compound; symmetry; system; functional; remark; ¹⁷O A-tensor eigenvalue of smallest magnitude [MHz]; oxygen-17 hyperfine interaction tensor eigenvalue with the middle absolute value [MHz]; ¹⁷O A-tensor eigenvalue of largest magnitude [MHz]; core-polarisation term of the isotropic ¹⁷O HFCC [MHz]
sapphire (Al2O3); -; Vac_Al-C_Al associate, charge +1, spin 3/2, about C1 symmetry, nucleus: O with 4 Al at 1.87 to 2.01 Å, 10.32 Å from the atom with the most spin; HSE; "a state with opposed spins is lower; the ground state is unsure"; -1.11; -1.15; -24.1; 6.25
baddeleyite-type HfO2; -; Sr_Hf-S_O associate, charge -1, spin 1/2, on the O site with 3 Hf at a mean 2.08 Å, about C1 symmetry, nucleus: O with 3 Hf at 2.07 to 2.20 Å and 1 Sr at 2.42 Å, 3.02 Å from the atom with the most spin; HSE; this charge is never the stable one; -4.79; -4.82; -16.9; 3.18
monoclinic ZrO2; P21/c; N on O's site next to Y on Zr's site, charge -1, spin 1/2, on the O site with 4 Zr at a mean 2.21 Å, about C1 symmetry, nucleus: O with 4 Zr at 2.14 to 2.34 Å, 2.62 Å from the atom with the most spin; HSE; this charge is never the stable one; -7.19; -7.28; -22.9; 4.02
α-quartz SiO2; -; Li_i-Ge_Si associate, charge 0, spin 1/2, about C1 symmetry, nucleus: O with 2 Si at 1.61 Å, 3.35 Å from the atom with the most spin; HSE; this charge is never the stable one; -14.1; -14.1; -19.1; 0.88
β-Ga2O3; C2/m; Ge on Ga's site next to N on O's site, charge +1, spin 1/2, on the Ga site with 4 O at a mean 1.84 Å and the O site with 3 Ga at a mean 1.87 Å, about C1 symmetry, nucleus: O with 3 Ga at 1.85 to 1.95 Å, 2.66 Å from the atom with the most spin; HSE; -; -10.9; -10.9; -44.3; 9.18
ZrSiO4; I4_1/amd, #141; H_i-F_O associate, charge -1, spin 1/2, about C1 symmetry, nucleus: O with 1 Si at 1.61 Å and 2 Zr at 2.19 Å, 2.19 Å from the atom with the most spin, the lower in isotropic coupling's size of 2 such; HSE; -; -1.86; 3.57; 3.98; 0.65
cubic Y2O3; Ia-3; Ca on Y's site next to Si on Y's site, charge -1, spin 1/2, on the Y site with 6 O at a mean 2.28 Å and the Y site with 6 O at a mean 2.28 Å, about C1 symmetry, nucleus: O with 4 Y at 2.22 to 2.37 Å, 2.37 Å from the atom with the most spin; HSE; this charge is never the stable one; -13.8; -14.2; -23.2; 1.93
periclase (MgO); -; Sc_Mg-F_O associate, charge +1, spin 1/2, about C2v symmetry, nucleus: O with 6 Mg at 2.09 to 2.10 Å, 4.7 Å from the atom with the most spin, mean of 2 alike; HSE; -; -1.04; -1.07; -1.62; 0.05
HfZrO4; Pc, #7; F_O-C_O associate, polar orthorhombic phase, Hf and Zr in alternate (001) planes, charge 0, spin 1/2, on the O site with 1 Hf and 2 Zr at a mean 2.11 Å and the O site with 2 Hf and 2 Zr at a mean 2.19 Å, about C1 symmetry, nucleus: O with 2 Zr at 2.00 to 2.19 Å and 1 Hf at 2.16 Å, 2.81 Å from the atom with the most spin; HSE; this charge is never the stable one; -5.06; -5.19; -14.2; 2.27
anatase (TiO2); -; N_O-N_O associate, charge -1, spin 1/2, about C1 symmetry, nucleus: O with 3 Ti at 1.92 to 2.00 Å, 2.75 Å from the atom with the most spin; HSE; this charge is never the stable one; -3.34; -3.55; -20.8; 4.83
HfSiO4; I4_1/amd, #141; Vac_O-Ti_Hf associate, charge -1, spin 1/2, about Cs symmetry, nucleus: O with 1 Si at 1.68 Å and 2 Hf at 2.13 to 2.21 Å, 4.47 Å from the atom with the most spin; HSE; -; 2.25; 2.36; 3.38; -0.33
rutile GeO2; -; point defect Mo_Ge, charge +1, spin 1/2, about D2h symmetry, nucleus: O with 3 Ge at 1.88 to 1.92 Å, 3.45 Å from the atom with the most spin, mean of 4 alike; HSE; -; -3.23; -3.64; -6.33; 0.64